[HSE06] CaMn4Ge6(001) slab (No. 121), d_slab = 8.7 Å: net moment = 1.13 μB/atom
[PBEsol] gadolinium niobate (GdNbO4) (No. 15), (110)-oriented surface, d_slab = 4.8 Å: net moment = 1.17 μB/atom
[vdW-DF2] Cs2NaTiCl6(110) slab (No. 225), d_slab = 14.6 Å: net moment = 0.10 μB/atom
[HSE06] RuCo2GeSi2 (No. 99): net moment = 0.33 μB/atom
[PBEsol] Ni4Cu3Zn(100) slab (No. 139), d_slab = 4.0 Å: net moment = 0.16 μB/atom
[HSE06] InZnVF6 (No. 149): net moment = 0.22 μB/atom
[r²SCAN+D3(BJ)] NaCuF3 (Pnma): net moment = 0.20 μB/atom
[r2SCAN] TmMn2Ge2 (No. 139): net moment = 1.83 μB/atom